Ga3AsSb2 (I-4m2), neutral Sb-on-Ga antisite (SbGa) (next to 4 Sb), 30-site supercell
functional: DFT (PBEsol)
avg. 1NN radial relaxation around the defect (+ outward, − inward): 0.261 Å
maximum host-atom displacement: 0.262 Å

SiGe (Cm), neutral Ge vacancy (VGe) (site 3 of 3), 32-site supercell
functional: DFT (PBEsol)
avg. 1NN radial relaxation around the defect (+ outward, − inward): -0.320 Å
maximum host-atom displacement: 0.490 Å

Sn5Si7 (P3m1), neutral Si vacancy (VSi) (site 2 of 7), 36-site supercell
functional: DFT (PBE)
avg. 1NN radial relaxation around the defect (+ outward, − inward): -0.351 Å
maximum host-atom displacement: 0.384 Å

Ni2YSi2 (I4/mmm), neutral Si vacancy (VSi), 25-site supercell
functional: DFT (PBEsol)
avg. 1NN radial relaxation around the defect (+ outward, − inward): -0.039 Å
maximum host-atom displacement: 0.060 Å

α-gallium oxide (R-3c), neutral Ga vacancy (VGa), 40-site supercell
functional: DFT (PBE)
avg. 1NN radial relaxation around the defect (+ outward, − inward): 0.173 Å
maximum host-atom displacement: 0.292 Å

TiTaN2 (P-3m1), neutral Ti-on-Ta antisite, 36-atom cell
functional: DFT (PBE)
avg. 1NN radial relaxation around the defect (+ outward, − inward): -0.026 Å
maximum host-atom displacement: 0.061 Å

Si4GeC3 (Cm), neutral C vacancy (VC) (site 3 of 3), 32-site supercell
functional: DFT (PBE)
avg. 1NN radial relaxation around the defect (+ outward, − inward): -0.039 Å
maximum host-atom displacement: 0.402 Å

Al4PAsSb2 (P1), neutral Sb-on-P antisite (SbP), 32-site supercell
functional: DFT (PBEsol)
avg. 1NN radial relaxation around the defect (+ outward, − inward): 0.218 Å
maximum host-atom displacement: 0.236 Å

Hf2CSn MAX phase (P63/mmc), neutral Hf vacancy, 32-atom cell
functional: r2SCAN meta-GGA
avg. 1NN radial relaxation around the defect (+ outward, − inward): 0.107 Å
maximum host-atom displacement: 0.107 Å

silicon (Si) (P-1), neutral single vacancy (VSi) (site 1 of 4), 32-site supercell
functional: DFT (PBEsol)
avg. 1NN radial relaxation around the defect (+ outward, − inward): -0.308 Å
maximum host-atom displacement: 0.609 Å

Ti2WMoSi4 (Pmm2), neutral Si vacancy (next to 2 Mo, 6 Si, 2 Ti and 2 W), 32-atom cell
functional: DFT (PBEsol)
avg. 1NN radial relaxation around the defect (+ outward, − inward): -0.068 Å
maximum host-atom displacement: 0.251 Å

Ga4Te3Se (P3m1), neutral Te-on-Se antisite (TeSe), 32-site supercell
functional: r2SCAN+D3(BJ)
avg. 1NN radial relaxation around the defect (+ outward, − inward): 0.080 Å
maximum host-atom displacement: 0.080 Å